crystal; case; theory; remark; ¹⁷O quadrupole coupling constant (C_Q) [MHz]
amorphous InGaZnO4 with a low mass density of 5.24 g cm⁻³; "O atom (bonded to 2 Ga and 1 Zn; 3.96 Å from the defect) at interstitial H (charge -1; as a hydroxyl; nearest metals Zn at 2.5 Å, In at 2.5 Å, In at 2.6 Å, Zn at 2.6 Å and In at 3.6 Å)"; HSE06 on r2SCAN geometries; "such values missed their lab check; a learned potential made the glass; metals trap two of the electrons, and in HSE06 such forms are almost never as stable as charge +1; includes a lasting rearrangement of the glass"; 5.68